Simulation summary

DFT-PBE gives ordered Zr0.25Hf0.25Ti0.5O2 [P2, monoclinic] an average nearest-neighbor distance around Ti (CN = 6) of 1.989 Å and an average nearest-neighbor distance around Hf (CN = 6) of 2.076 Å.
DFT-PBE predicts that Y2TiNiO6 [P2_1/c, monoclinic] has an average nearest-neighbor distance around Ti (CN = 6) of 1.974 Å and an average nearest-neighbor distance around Ni (CN = 6) of 2.085 Å.
DFT-PBE predicts that Hf2ZrTi3C2N4 [Amm2] has an average nearest-neighbor distance around Ti (CN = 6) of 2.220 Å.
DFT-r2SCAN predicts that Nb2TiMoS8 [Pm, monoclinic] has an average nearest-neighbor distance around Ti (CN = 6) of 2.416 Å and an average nearest-neighbor distance around Mo (CN = 6) of 2.412 Å.
DFT-PBEsol predicts that ordered MgHfZr0.5Ti0.5O5 [Cm, monoclinic] has an average nearest-neighbor distance around Ti (CN = 6) of 2.002 Å and an average nearest-neighbor distance around Zr (CN = 6) of 2.095 Å.
DFT-PBEsol gives Na2TiO3 [C2/c, monoclinic] an average nearest-neighbor distance around Ti (CN = 6) of 1.988 Å.
DFT-PBEsol gives WHfTi2O8 [P2, monoclinic] an average nearest-neighbor distance around Ti (CN = 6) of 1.986 Å and an average nearest-neighbor distance around Hf (CN = 6) of 2.062 Å.
DFT-PBE gives TiP2O7 [P2_1, monoclinic] an average nearest-neighbor distance around Ti (CN = 6) of 1.959 Å.
DFT-r2SCAN gives TiCrTa2O8 [Imm2, orthorhombic] an average nearest-neighbor distance around Ti (CN = 6) of 2.030 Å.